Calculated properties

| Formula | Space group | System | Functional | Remark | Result |
|---|---|---|---|---|---|
| H2CdO2 | - | P_O in a sheet, 7.14% P doping | LDA | - | thickness t measured between outermost atomic centres 5.151 Å; ⟨d_NN⟩ at the dopant site 1.431 Å; change in the in-plane area per atom 1.491 % |
| NbSe2 | - | neutral V_Se in a sheet, 36-atom supercell | PBEsol | - | thickness t measured between outermost atomic centres 3.683 Å; avg. 1NN radial relaxation around the defect (+ outward, − inward) 0.416 Å; maximum host-atom displacement Δr_max 0.447 Å |
| GeSe | - | Tl_Ge in a sheet, 25% Tl doping | PBEsol | - | thickness t measured between outermost atomic centres 2.963 Å; average distance from the dopant site to its 3 nearest neighbors 2.864 Å; change in the in-plane area per atom 2.217 % |
| C | - | Li_C in a sheet, 2.08% Li doping | r2SCAN | - | thickness t measured between outermost atomic centres 1.735 Å; average distance from the dopant site to its 3 nearest neighbors 2.074 Å; change in the in-plane area per atom 0.310 % |
| HSnPO3 | #9 | ultrathin sheet, 1L | r2SCAN+rVV10 | - | thickness t measured between outermost atomic centres 4.602 Å; a-axis length 4.557 Å; b-axis lattice constant 6.014 Å |
| HfSSe | - | neutral S-on-Se antisite in a sheet, 36-atom cell | r2SCAN | - | thickness t measured between outermost atomic centres 3.214 Å; avg. 1NN radial relaxation around the defect (+ outward, − inward) -0.010 Å; maximum host-atom displacement Δr_max 0.027 Å |
| GeSb2Se4 | - | neutral V_Sb (site 1 of 2) in a sheet, 28-atom supercell | rev-vdW-DF2 | - | thickness t measured between outermost atomic centres 10.28 Å; avg. 1NN radial relaxation around the defect (+ outward, − inward) -0.069 Å; maximum host-atom displacement Δr_max 0.535 Å |
| SnS2 | - | neutral Sn_S in a sheet, 36-atom supercell | PBEsol | - | thickness t measured between outermost atomic centres 3.683 Å; avg. 1NN radial relaxation around the defect (+ outward, − inward) 0.072 Å; maximum host-atom displacement Δr_max 0.180 Å |
| MoTe2 | - | As substituting for Te in a sheet, 12.5% As | PBE | - | thickness t measured between outermost atomic centres 3.744 Å |
| Rb2CaH4 | - | (001) film, about 15 Å thick, with Br for the outermost H | PBEsol | - | thickness t measured between outermost atomic centres 13.12 Å; nearest-neighbour distance from a substitution site to the rest of the slab 2.925 Å |
| MoSSe | - | Cl substituting for Se in a sheet, 8.33% Cl | r2SCAN | - | thickness t measured between outermost atomic centres 3.335 Å; change in the in-plane area per atom 0.497 % |
| MoSe2 | - | P substituting for Se in a sheet, 4.17% P | PBEsol | - | thickness t measured between outermost atomic centres 3.392 Å; average distance from the dopant site to its 3 nearest neighbors 2.409 Å; change in the in-plane area per atom -0.181 % |
| SnBiSbS4 | - | neutral S vacancy (next to 3 Bi) in a sheet, 28-atom cell | PBEsol | - | thickness t measured between outermost atomic centres 9.784 Å; avg. 1NN radial relaxation around the defect (+ outward, − inward) -0.058 Å; maximum host-atom displacement Δr_max 0.109 Å |
| SnO | - | In_Sn in a sheet, 5.56% In doping | PBEsol | - | thickness t measured between outermost atomic centres 2.376 Å; average distance from the dopant site to its 4 nearest neighbors 2.216 Å; change in the in-plane area per atom 0.494 % |
| NiTe2 | - | film, in (10-10) orientation,, around 10 Å in thickness | PBEsol | doubtful | thickness t measured between outermost atomic centres 8.600 Å |
| Al2SeS | - | neutral V_Se in a sheet, 36-atom supercell | PBEsol | - | thickness t measured between outermost atomic centres 5.123 Å; avg. 1NN radial relaxation around the defect (+ outward, − inward) -0.282 Å; maximum host-atom displacement Δr_max 0.349 Å |